With r2SCAN+rVV10, we obtain for Sr₂CoI₆ (#12) (remark: without LO-TO splitting) a highest optical phonon frequency at Γ of 214 cm⁻¹. Calculations on GaCl₂I (#12) (at 6 GPa) with optPBE-vdW (remark: without LO-TO splitting) yield a highest optical phonon frequency at Γ of 405 cm⁻¹.